With HSE06, we obtain for molybdenum substituting for silicon in zircon-type HfSiO₄ (remark: a further charge may be stable; the carriers may be the host's own; a charge may not be stable) a minimum stable charge q_min of -4 e. With DD-RSH-CAM, we obtain for a titanium interstitial defect in rhombohedral AlF₃ (remark: a lower state may be missing; a charge may not be stable; this method missed its lab check) a minimum stable charge q_min of -3 e.